Computed values

MS0 gives a (100)-oriented surface of LaAgO in No. 129 (thickness t = 6.0 Å) an E_vac − E_CBM of 2.04 eV.
DFT (PBEsol) gives a (100)-oriented surface of ZnIn₂SnSb₄ in No. 121 (thickness t = 12.8 Å) an E_vac − E_CBM of 4.43 eV.
AM05 gives a (100)-oriented surface of BaSrPtO₃ in No. 12 (thickness t = 6.5 Å) an E_vac − E_CBM of 1.34 eV.
DFT (PBEsol) predicts that a free-standing 2D crystal of Hf₂ZrS₄Se₂ in No. 8 (2 layers thick) has an E_vac − E_CBM of 5.21 eV.
HISS+SOC gives the (11-20) surface of InAl3P2Sb2 in P3m1 (10.4 Å film) an E_vac − E_CBM of 3.74 eV.
HSE06 hybrid DFT predicts that the (010) surface of Ga4BNP4 in Cm (5.4 Å film) has an E_vac − E_CBM of 4.75 eV.
HSE06 hybrid DFT gives the (11-20) surface of CsIF6 in R-3 (8.1 Å film) an E_vac − E_CBM of 2.58 eV.
DFT (PBEsol) predicts that Zn-site In (InZn) in a sheet of SnZnS₂ (1 in every 8 substituted) (remark: doubtful) has an E_vac − E_CBM of 4.77 eV.
DFT-LDA predicts that O-site S (SO) (site 2 of 2) in a sheet of scandium oxyiodide (1 in every 8 substituted) (remark: doubtful) has an E_vac − E_CBM of 4.28 eV.
TM gives a free-standing 2D crystal of InSbSe₃ in No. 36 (2 layers thick) an E_vac − E_CBM of 4.62 eV.
DFT-LDA gives a free-standing 2D crystal of MgPbBr₄ in No. 10 (2 layers thick) an E_vac − E_CBM of 4.05 eV.
r2SCAN+rVV10 gives a free-standing 2D crystal of Si₂Se in No. 63 (1L) an E_vac − E_CBM of 4.66 eV.
BLYP gives a (001)-oriented surface of Ge₂Si₃ in No. 15 (15.5 Å film with H-terminated surfaces) an E_vac − E_CBM of 4.41 eV.
DFT-LDA predicts that a sheet of SnWMoS6 has an E_vac − E_CBM of 5.68 eV.
PBEsol+SOC predicts that a (010)-oriented surface of InAl₂AsSb₂ in No. 44 (thickness t = 12.9 Å) has an E_vac − E_CBM of 4.23 eV.
DFT (PBEsol) predicts that the (100) surface of Na4GaI5 in C2/m (13.1 Å film) has an E_vac − E_CBM of 2.16 eV.
HSE06 hybrid DFT gives a (001)-oriented surface of RuSeTe in No. 198 (thickness t = 12.3 Å) an E_vac − E_CBM of 4.00 eV.
DFT-LDA gives a free-standing 2D crystal of HgPtCl₆ in No. 12 (3 layers thick) an E_vac − E_CBM of 5.63 eV.
DFT-LDA gives the (001) surface of Ca2NH in Fd-3m (12.5 Å film) an E_vac − E_CBM of 1.94 eV.
DFT (PBEsol) predicts that a sheet of Ge2Sb4STe7 in Pm (1 layer) (remark: doubtful) has an E_vac − E_CBM of 4.84 eV.
HSE06 hybrid DFT predicts that a (010)-oriented surface of Nb₃AsP₂ in No. 43 (thickness t = 14.3 Å) has an E_vac − E_CBM of 3.76 eV.
r2SCAN meta-GGA gives a (001)-oriented surface of Sr₂PdO₃ in No. 71 (thickness t = 12.7 Å) an E_vac − E_CBM of 2.33 eV.
rev-vdW-DF2 gives a slab model of the (11-20) surface of HfTe (thickness: approx. 7 Å) an E_vac − E_CBM of 3.71 eV.
HSE06 hybrid DFT predicts that a free-standing 2D crystal of Hf₂S₃Te has an E_vac − E_CBM of 4.78 eV.
EV93 gives a (010)-oriented surface of MgLa₂PtO₆ in No. 14 (thickness t = 11.3 Å) an E_vac − E_CBM of 3.84 eV.
DFT-LDA gives a free-standing 2D crystal of gallium(I) chloride in No. 12 (2 layers thick) an E_vac − E_CBM of 4.34 eV.
HSE06 hybrid DFT predicts that a (100)-oriented surface of MgZn₂Se₃ in No. 119 (thickness t = 6.1 Å) has an E_vac − E_CBM of 3.32 eV.
HSE06 hybrid DFT predicts that a slab model of the (100) surface of Al₂BP₃ (ca. 7 Å thick, in the ordered crystal's own setting, outermost P sites occupied by N) has an E_vac − E_CBM of 3.81 eV.
HSE06 hybrid DFT gives the (110) surface of Al2PSb in Pmc21 (10.6 Å film) an E_vac − E_CBM of 3.67 eV.
HSE06 hybrid DFT predicts that a (100)-oriented surface of FrRb₄H₅ in No. 71 (thickness t = 4.2 Å) has an E_vac − E_CBM of 0.79 eV.
r2SCAN meta-GGA gives a free-standing 2D crystal of Hf₂ZrTiSe₈ in No. 10 (1L) an E_vac − E_CBM of 5.32 eV.
r2SCAN meta-GGA predicts that a (001)-oriented surface of RbHgBr₃ in No. 12 (thickness t = 10.2 Å) has an E_vac − E_CBM of 3.76 eV.